Calculated properties

orthorhombic ordered AlAs0.5Sb0.5 (space group #26), (010)-oriented surface, 14.4 Å thick film | PBEsol | CBM depth below vacuum: 4.17 eV
trigonal Hf2CN4 (space group #164), (11-20)-oriented surface, 3.5 Å thick film | r2SCAN | CBM depth below vacuum: 3.07 eV